First-principles data

Crystal	Space group	Method	Result
MoTiN	P3m1	DFT-PBEsol	elastic constant C13 158.9 GPa; elastic constant C33 442.1 GPa; elastic constant C44 103.1 GPa; Poisson's ratio (Hill average) 0.272; longitudinal speed of sound in a polycrystal 7.609 km/s; transverse speed of sound in a polycrystal 4.256 km/s
ZnMgSe2	R3m	DFT-PBEsol	elastic constant C13 35.64 GPa; elastic constant C33 96.35 GPa; elastic constant C44 15.99 GPa
Zr3Mg2O8	P63mc	DFT-PBE	elastic constant C13 66.84 GPa; elastic constant C33 127.0 GPa; elastic constant C44 30.27 GPa; Poisson's ratio (Hill average) 0.303
ZrTiS2	P4mm	DFT-PBEsol	elastic constant C13 73.19 GPa; elastic constant C33 169.6 GPa; elastic constant C44 36.79 GPa; Poisson's ratio (Hill average) 0.301; longitudinal speed of sound in a polycrystal 6.165 km/s; transverse speed of sound in a polycrystal 3.292 km/s
Hf2N2ClBr	R3m	PBE+D3(BJ)	elastic constant C13 15.64 GPa; elastic constant C33 46.16 GPa; elastic constant C44 9.92 GPa; Poisson's ratio (Hill average) 0.301
MoWSe2Te2	P-6m2	rev-vdW-DF2	elastic constant C13 11.96 GPa; elastic constant C33 49.14 GPa; elastic constant C44 18.60 GPa; Poisson's ratio (Hill average) 0.199
AlInMgO4	R3m	DFT-PBEsol	elastic constant C13 115.3 GPa; elastic constant C33 268.0 GPa; elastic constant C44 70.02 GPa; Poisson's ratio (Hill average) 0.323; longitudinal speed of sound in a polycrystal 7.260 km/s; transverse speed of sound in a polycrystal 3.713 km/s
Zn3Mg2S3Se2	R3m	DFT-PBEsol	elastic constant C13 40.41 GPa; elastic constant C33 117.8 GPa; elastic constant C44 16.18 GPa
FeLa3O6	R3	DFT-PBEsol	elastic constant C13 80.51 GPa; elastic constant C33 97.86 GPa; elastic constant C44 34.44 GPa; largest spin moment on one atom 3.753 μB; Poisson's ratio (Hill average) 0.354
Mg2AlNbO6	R3	DFT-PBE	elastic constant C13 78.57 GPa; elastic constant C33 258.1 GPa; elastic constant C44 71.00 GPa
Cu2InSb	P-6m2	AM05	elastic constant C13 53.52 GPa; elastic constant C33 159.2 GPa; elastic constant C44 49.05 GPa; Poisson's ratio (Hill average) 0.341; longitudinal speed of sound in a polycrystal 3.969 km/s; transverse speed of sound in a polycrystal 1.949 km/s
ZnCd3MgTe5	R3m	DFT-PBEsol	elastic constant C13 27.96 GPa; elastic constant C33 70.79 GPa; elastic constant C44 12.43 GPa; Poisson's ratio (Hill average) 0.343; longitudinal speed of sound in a polycrystal 3.361 km/s; transverse speed of sound in a polycrystal 1.644 km/s
Pd2PtFe3	P4/mmm	DFT-PBE	elastic constant C13 135.4 GPa; elastic constant C33 265.5 GPa; elastic constant C44 100.8 GPa; largest spin moment on one atom 2.969 μB; Poisson's ratio (Hill average) 0.300; longitudinal speed of sound in a polycrystal 5.016 km/s
Ta2BP	R-3m	DFT-PBEsol	elastic constant C13 163.9 GPa; elastic constant C33 345.5 GPa; elastic constant C44 170.9 GPa; Poisson's ratio (Hill average) 0.251; longitudinal speed of sound in a polycrystal 5.736 km/s; transverse speed of sound in a polycrystal 3.307 km/s
ZrMoN2	P-6m2	DFT-PBE	elastic constant C13 209.0 GPa; elastic constant C33 404.8 GPa; elastic constant C44 131.9 GPa
HfWN2	P-6m2	DFT-PBE	elastic constant C13 151.7 GPa; elastic constant C33 602.2 GPa; elastic constant C44 183.8 GPa; Poisson's ratio (Hill average) 0.233; longitudinal speed of sound in a polycrystal 6.190 km/s; transverse speed of sound in a polycrystal 3.654 km/s
Li4AgCl5	I4/mmm	DFT-PBEsol	elastic constant C13 21.21 GPa; elastic constant C33 68.97 GPa; elastic constant C44 13.48 GPa; Poisson's ratio (Hill average) 0.300; longitudinal speed of sound in a polycrystal 4.579 km/s; transverse speed of sound in a polycrystal 2.448 km/s
ZnSiCS	R3m	DFT-PBEsol	elastic constant C13 64.45 GPa; elastic constant C33 313.9 GPa; elastic constant C44 65.79 GPa
Al4Ga2PAs5	P3m1	DFT-PBEsol	elastic constant C13 37.67 GPa; elastic constant C33 145.6 GPa; elastic constant C44 36.76 GPa
CuAg	P3m1	DFT-PBEsol	elastic constant C13 91.78 GPa; elastic constant C33 213.0 GPa; elastic constant C44 34.08 GPa; Poisson's ratio (Hill average) 0.364; longitudinal speed of sound in a polycrystal 4.337 km/s; transverse speed of sound in a polycrystal 2.005 km/s
YLa	P3m1	DFT-PBE	elastic constant C13 14.13 GPa; elastic constant C33 66.77 GPa; elastic constant C44 18.81 GPa; Poisson's ratio (Hill average) 0.240; longitudinal speed of sound in a polycrystal 3.296 km/s; transverse speed of sound in a polycrystal 1.927 km/s
Al2AgTi	P4/mmm	DFT-PBEsol	elastic constant C13 104.9 GPa; elastic constant C33 137.1 GPa; elastic constant C44 78.74 GPa; Poisson's ratio (Hill average) 0.313; longitudinal speed of sound in a polycrystal 5.799 km/s; transverse speed of sound in a polycrystal 3.023 km/s
InScN2	P3m1	DFT-PBEsol	elastic constant C13 106.9 GPa; elastic constant C33 158.3 GPa; elastic constant C44 48.81 GPa
WGeSi	I4mm	DFT-PBE	elastic constant C13 93.90 GPa; elastic constant C33 418.0 GPa; elastic constant C44 164.7 GPa